Within r2SCAN+rVV10, a c-HfO2 (111) slab in vacuum (Fm-3m, 5 cation layers) (at +1.5% biaxial strain, bare, held to its symmetry) (remark: not checked against measurements; keeps its phase only while its symmetry is held) is found to have an average surface M–O_3c bond length of 2.22 Å, a mean net Bader charge of surface O coordinated to 3 metal atoms of -1.35 e, an average surface M–O_4c bond length of 2.18 Å and a mean net Bader charge of surface O coordinated to 4 metal atoms of -1.35 e.
Within r2SCAN+rVV10, a (001) slab in vacuum with 6 cation layers cleaved from bulk θ-Al2O3 (space group C2/m) (indexing cell 11.8 × 2.9 × 5.6 Å, surface cell 2×1, H2O coverage per face: 3 per 34 Å²) (remark: not checked against measurements; some molecules are loosely bound and turn easily; sensitive to the arrangement of H) is found to have a mean bond length of oxygen with 3 cation neighbours on the face of lower vacuum level E_vac of 1.79 Å, an average QTAIM atomic charge of O coordinated to 3 cations at the surface with the lower vacuum level of -1.66 e, a mean bond length of oxygen with 4 cation neighbours on the face of lower vacuum level E_vac of 1.93 Å, an average QTAIM atomic charge of O coordinated to 4 cations at the surface with the lower vacuum level of -1.68 e, an average cation–OH bond length for OH coordinated to 1 cation on the lower-vacuum-level face of 1.74 Å and an average net Bader charge of OH with 1 cation neighbor at the lower-vacuum-level surface of -0.81 e.
a free-standing ZrO2 slab (parent phase: tetragonal P42/nmc, orientation: (100), cation layers: 12) (pristine surface, indexed using lattice parameters 3.6, 3.6 and 5.2 Å) was studied in r2SCAN+rVV10 (remark: not checked against measurements), where its average surface M–O_3c bond length equals 2.16 Å and its mean net Bader charge of surface O coordinated to 3 metal atoms equals -1.32 e.
Within r2SCAN+rVV10, a free-standing Hf0.5Zr0.5O2 slab (parent phase: tetragonal P42/nmc, orientation: (100), cation layers: 4) (hkl relative to a 3.6 Å × 3.6 Å × 5.2 Å cell, alternating Hf and Zr cation planes, unpassivated) (remark: not checked against measurements; the film left that phase as it relaxed, and what it became depends on the search) is found to have an average surface M–O_3c bond length of 2.14 Å and a mean net Bader charge of surface O coordinated to 3 metal atoms of -1.31 e.
a free-standing (111) film of 5 cation layers cut from cubic (fluorite, Fm-3m) CeO2 (with 3 H2O taken up on each face per 51 Å² cell) was studied in r2SCAN+rVV10 (remark: not checked against measurements; sensitive to the arrangement of H), where its mean bond distance from O to its 3 nearest-neighbor cations at the surface where the vacuum level is higher equals 2.29 Å, its average partial charge (Bader) of O with cation coordination number 3 at the higher-vacuum-level termination equals -1.16 e, its mean bond distance from O to its 4 nearest-neighbor cations at the surface where the vacuum level is higher equals 2.35 Å, its average partial charge (Bader) of O with cation coordination number 4 at the higher-vacuum-level termination equals -1.18 e, its average bond length of 1-fold cation-coordinated OH at the termination with the higher vacuum level equals 2.36 Å and its average partial charge (Bader) on OH attached to 1 cation on the face where the vacuum level is higher equals -0.68 e.
Within r2SCAN+rVV10, a free-standing (110) film of 14 cation layers cut from zinc blende (F-43m) ZnO (indexed on a 4.5 × 4.5 × 4.5 Å cell, bare) (remark: not checked against measurements) is found to have an average surface M–O_3c bond length of 1.89 Å and a mean net Bader charge of surface O coordinated to 3 metal atoms of -1.21 e.
Within r2SCAN+rVV10, a free-standing (001) film of 6 cation layers cut from anatase (I41/amd) TiO2 (2×2 cell, with 3 HCl taken up on each face per 57 Å² cell) (remark: not checked against measurements; sensitive to the arrangement of H) is found to have a mean bond distance from O to its 3 nearest-neighbor cations at the surface where the vacuum level is higher of 1.96 Å, an average partial charge (Bader) of O with cation coordination number 3 at the higher-vacuum-level termination of -1.18 e, an average cation–OH bond length for OH coordinated to 2 cations on the higher-vacuum-level face of 2.05 Å, a mean Bader charge on OH coordinated to 2 cations on the higher-vacuum-level side of -0.62 e, an average bond length of 1-fold cation-coordinated H2O at the termination with the higher vacuum level of 2.14 Å and an average partial charge (Bader) on H2O attached to 1 cation on the face where the vacuum level is higher of 0.03 e.